Calculated properties

crystal; system; theory; remark; (+/−) CTL below the CBM [eV]
Cl_O defect in amorphous InGaZnO4 with a low mass density of 4.75 g cm⁻³; on O site, pre-defect bond distances to Ga/In/In = 1.81/2.05/2.21 Å; HSE06 (relaxed in HSE06); "a learned potential made the glass; not checked against measurements; one site in one model; may include the glass's own relaxation; the ion has left its site, so it's more like an interstitial near a neutral vacancy"; 0.28